ZrVAg (P4/nmm, No. 129)
functional: DFT (LDA)
density of states within about 0.4 eV of the Fermi level: 0.919 states/eV per atom

Hf₂ZrN₂ (R3m, No. 160)
functional: DFT-HSE06
density of states within about 0.4 eV of the Fermi level: 0.440 states/eV per atom

Sr4Bi2Sb (I-42d), Ga substituting for Sb, 1 in 4
functional: DFT-HSE06
density of states within about 0.4 eV of the Fermi level: 0.139 states/eV per atom

HfZr6N7 (C2/m), neutral Hf-on-Zr antisite (site 3 of 3), 28-atom cell
functional: DFT-r2SCAN
density of states within about 0.4 eV of the Fermi level: 0.305 states/eV per atom

Pd₃Te₈ (R3̄, No. 148)
functional: DFT (LDA)
density of states within about 0.4 eV of the Fermi level: 0.529 states/eV per atom

Sr₂Ag₃ZnAl₄ (C222, No. 21), Au(Ag) center (4-fold site), sublattice concentration 1/9
functional: DFT-PBEsol
density of states within about 0.4 eV of the Fermi level: 0.463 states/eV per atom

HfPt₄Ni₃ (C2/m, No. 12), Al(Ni) center (next to 4 Ni and 8 Pt), sublattice concentration 1/12
functional: DFT-r2SCAN
density of states within about 0.4 eV of the Fermi level: 0.707 states/eV per atom
spin polarisation near the Fermi level: -39.63 %
net spin moment of the cell: 9.416 μB
largest spin moment on one atom: 0.977 μB

Ag4Al3 (R3)
functional: r²SCAN+SOC
density of states within about 0.4 eV of the Fermi level: 0.283 states/eV per atom